compound  case  theory  remark  result
the aqueous cleavage of the Ga-O bond of Ga(OH)2(H2O)-OGa(OH)2(H2O) (a cluster model of Ga2O3) by NH2OH (by its O)  3 further explicit waters, etchant at 1 mol/L, a path on which the metal first binds the new group  ωB97M-V/C-PCM//B3LYP-D4  this method missed its lab check; the change with temperature is unreliable; the metal has fewer neighbors than in many solids, so may react far more easily than its film; the metal may hold too few waters; ωB97M-V's barriers on metals are below measured ones; forms with a further bridge, which can be much lower, were left out  log10(k_Eyring/s⁻¹) per bond at 80 °C with 1 mol/L etchant 8.0
Si–H bond-breaking reaction of the model silicon cluster SiH(SiH₃)₂-H with water in the aqueous phase  associative mechanism, in pure water, 6 extra water molecules treated explicitly  LC-ωPBE-D3(BJ)/SMD//B3LYP-D4  this method missed its lab check; the change with temperature is unreliable  log10(k_Eyring/s⁻¹) per bond at 80 °C in pure water -4.8; log10(k_Eyring/s⁻¹) per bond at 160 °C in pure water -3.1